First-principles data

formula, symmetry, case, functional, remark, absolute Seebeck coefficient S(T = 900 K) at doping level N = 1e+18 cm⁻³ [μV K⁻¹], absolute Seebeck coefficient S(T = 900 K) at doping level N = 1e+19 cm⁻³ [μV K⁻¹], absolute Seebeck coefficient S(T = 900 K) at doping level N = 1e+20 cm⁻³ [μV K⁻¹], absolute Seebeck coefficient S(T = 900 K) at doping level N = 1e+21 cm⁻³ [μV K⁻¹]
La2W2O9, #2, holes, HSE06+SOC, -, 760, 561, 363, 167
BaCd2Ge2, #139, holes, r2SCAN+SOC, "The undoped crystal's own electrons and holes change the coefficient by 10 μV/K or more up to 10²¹ per cm³ at 300 K, up to 10²¹ at 600 K and up to 10²¹ at 900 K, and the second set's often at heavier doping and lower temperature too. Those values, of which some even have their sign reversed, hang on the overlap, and on giving electrons and holes the same relaxation time. r2SCAN can close a real gap", -7, -7, -5, 8
Cu2ZrTe2Se, C2/m, holes, HSE06+SOC, -, 194, 334, 181, 76
CuNbN2, #166, holes, HSE06+SOC, -, 643, 460, 292, 182
AgZn2AlTe4, I-42m, holes, r2SCAN+SOC, -, 633, 436, 247, 101
HfP2O6F2, #164, mobile electrons, r2SCAN+SOC, -, -684, -486, -289, -106
TiSnO4, I41md, holes, HSE06+SOC, -, 707, 509, 313, 139
CsSnSe3, #2, mobile electrons, HSE06+SOC, -, -629, -431, -243, -95